DFT results

## fcc Cu Σ9 (221)[1-10] symmetrical tilt grain boundary containing C, solute in interstitial positions, 5.21 per nm² of boundary area
r²SCAN results
nearest-neighbour C–Cu spacing (minimum): 2.02 Å
smallest distance between two C atoms: 2.53 Å
Bader charge of the C solute: -0.89 e
normal expansion relative to the clean grain boundary: 0.15 Å